First-principles data

At the r²SCAN level, PuHF (space group P4/nmm) shows a saturation magnetic polarisation J_s of 1.58 T and a spin polarization at the Fermi level of 86 %.
According to HSE, V₅CuO₁₂ (space group C2) has a theoretical min. direct gap of 1.27 eV.
At the r²SCAN level, PdNi₃TiZr₂As₄ (space group Pm) shows a zirconium 4d occupation number per atom of 3.2, an occupied Zr 4d band center relative to the Fermi level of -3.03 eV, a titanium 3d occupation number per atom of 2.9, an occupied Ti 3d band center relative to the Fermi level of -2.29 eV, a nickel 3d occupation number per atom of 8.9 and an occupied Ni 3d band center relative to the Fermi level of -2.24 eV.
At the r²SCAN level, Ru₁₂Zr₂Si₇ (space group P6̄) shows an absorption cross section per particle volume (C_abs/V) for a small sphere immersed in water, 400 to 700 nm of 12 μm²/μm³ and an absorption cross section per particle volume (C_abs/V) for a small sphere immersed in water, 700 to 1350 nm of 4.4 μm²/μm³.
At the r2SCAN+U+rVV10 level, FeTlRbCl₄ (space group P1̄) shows a DOS effective mass m_d* of the conduction band of 15 m0, a N_C (300 K) of 1.4e+21 per cm³, an energy difference from the first conduction band to the next with the same spin of 0.00 eV, an effective hole mass for density of states calculations of 17 m0, a N_V (300 K) of 1.7e+21 per cm³ and a spacing between the uppermost valence band and the next one of like spin of 0.00 eV.
When AgAlSe2 (chalcopyrite, I-42d) is measured, the band gap is 2.55 eV. According to GW (G₀W₀@r2SCAN), AgAlSe2 (space group P42/m) has a theoretical bandgap energy of 3.87 eV.
At the r2SCAN+rVV10 shifted to the HSE06 gap level, TbTeI (space group Pmmn) (remark: 4f levels left out) shows a theoretical E_onset − E_g of 0.76 eV, a photon energy at which the direct absorption coefficient reaches 10 μm⁻¹ of 2.94 eV, a 589 nm absorption coefficient due to k-conserving transitions of 0.00 per μm and an ideal solar conversion efficiency of a 0.5 micron thick PV cell without phonon-assisted absorption of 6.2 %.
According to r2SCAN + spin-orbit coupling, XeF₂ (space group I4/mmm) has a valence-band spin splitting of 0.00 meV, a valence-band spin-splitting coefficient α of 0.00 eV Å, a conduction band spin-splitting energy of 0.00 meV and a conduction-band spin-splitting coefficient α of 0.00 eV Å.